Mg3PdAu8 [#115] | SevenNet-l3i5 (machine-learned potential) | heat of formation: -0.25 eV/atom